With GAM, we obtain for Zn6Se2TeS3 (space group P1) an enthalpy of formation of -0.54 eV/atom.
Calculations on hexagonal Sc2TeS (space group P6_3/mmc) with PBEsol yield a cell volume per atom of 20.2 A^3/atom.